r²SCAN+rVV10 run on rhombohedral RbLaO2(0001) grown on hexagonal MoTe2(0001) finished: work of separation W_sep = 0.313 J m-2, smallest cross-interface atomic separation = 3.88 Å, dipole potential step across the interface = -2.83 eV